Calculated properties

Formula  Space group  Case  Method  Remark  ¹⁷O A-tensor eigenvalue of smallest magnitude [MHz]  ¹⁷O A-tensor eigenvalue of intermediate magnitude [MHz]  Largest-magnitude principal value of the ¹⁷O hyperfine tensor [MHz]  Core-polarization contribution to the ¹⁷O isotropic hyperfine coupling constant [MHz]
HfO2  Pca21  Zr on Hf's site next to a vacancy of O, charge -1, spin 1/2, on the O site with 4 Hf at a mean 2.18 Å, about C1 symmetry, nucleus: O with 3 Hf at 2.02 to 2.17 Å, 5.48 Å from the atom with the most spin  HSE06  the electron may be partly the host's own  -5.85  -5.85  -8.40  0.51
HfZrO4  Pc  Sc on Hf's site next to Sc on Hf's site, polar orthorhombic phase, Hf and Zr in alternate (001) planes, charge -1, spin 1/2, about C1 symmetry, nucleus: O with 1 Sc at 2.06 Å, 1 Zr at 2.11 Å and 1 Hf at 2.16 Å, 2.63 Å from the atom with the most spin  HSE06  this charge is never the stable one  -1.69  -1.93  -37.4  9.98
m-O2Zr  -  defect pair of a substitutional nitrogen impurity at the oxygen site and a substitutional gallium impurity at the zirconium site (NO–GaZr), charge -1, spin 1/2, on the O site with 3 Zr at a mean 2.09 Å, about C1 symmetry, nucleus: O with 1 Ga at 1.93 Å and 2 Zr at 2.01 to 2.13 Å, 2.82 Å from the atom with the most spin  HSE06  this charge is never the stable one  -1.87  -2.09  -8.23  1.35
monoclinic Ga2O3  -  defect pair of a substitutional zirconium impurity at the gallium site and a substitutional zinc impurity at the gallium site (ZrGa–ZnGa), charge +1, spin 1/2, on the Ga site with 4 O at a mean 1.84 Å and the Ga site with 6 O at a mean 2.00 Å, about C1 symmetry, nucleus: O with 2 Ga at 1.90 to 2.02 Å and 1 Zn at 1.98 Å, with the most spin  HSE06  -  36.0  36.7  -290  93.5
α-Al2O3  -  defect pair of a substitutional zinc impurity at the aluminum site and a substitutional carbon impurity at the oxygen site (ZnAl–CO), charge +2, spin 1/2, about C1 symmetry, nucleus: O with 4 Al at 1.83 to 1.98 Å, 2.53 Å from the atom with the most spin  HSE06  -  -7.50  -7.63  -26.6  4.79
A-La2O3  -  substitutional manganese impurity at the lanthanum site (MnLa), charge 0, spin 2, about C1 symmetry, nucleus: O with 1 Mn at 1.89 Å and 3 La at 2.41 to 2.53 Å, 1.89 Å from the atom with the most spin, mean of 2 alike  HSE06  -  -1.34  -4.16  4.58  0.62
rutile TiO2  P42/mnm  Co on Ti's site, charge +2, spin 3/2, about Cs symmetry, nucleus: O with 1 Co at 1.81 Å and 2 Ti at 2.22 to 2.24 Å, 2.57 Å from the atom with the most spin  HSE06  a lower, rearranged state exists  15.8  22.0  -101  36.4
tetragonal GeO2  -  defect pair of an oxygen vacancy and an oxygen vacancy (VO–VO), charge +1, spin 1/2, about C2h symmetry, nucleus: O with 3 Ge at 1.87 to 1.88 Å, 4.36 Å from the atom with the most spin, mean of 4 alike  HSE06  -  -4.27  -4.31  -6.53  0.46
MgO  -  defect pair of a substitutional sodium impurity at the magnesium site and a substitutional nitrogen impurity at the oxygen site (NaMg–NO), charge +1, spin 1/2, about Cs symmetry, nucleus: O with 1 N at 1.46 Å and 4 Mg at 2.01 to 2.26 Å, 1.46 Å from the atom with the most spin  HSE06  this charge is never the stable one  7.59  11.7  -55.4  15.1
OZn  -  defect pair of a substitutional sodium impurity at the zinc site and a substitutional nitrogen impurity at the oxygen site (NaZn–NO), charge -1, spin 1/2, about C3v symmetry, nucleus: O with 4 Zn at 1.96 to 2.01 Å, 3.01 Å from the atom with the most spin, mean of 3 alike  HSE06  -  -8.13  -8.25  -21.0  3.24
alpha-quartz SiO2  P3221  Ge on Si's site next to Sn on Si's site, charge -1, spin 1/2, about C1 symmetry, nucleus: O with 1 Si at 1.58 Å and 1 Sn at 1.98 Å, 1.98 Å from the atom with the most spin  HSE06  a lower, rearranged state exists  -37.8  -38.0  -47.0  1.30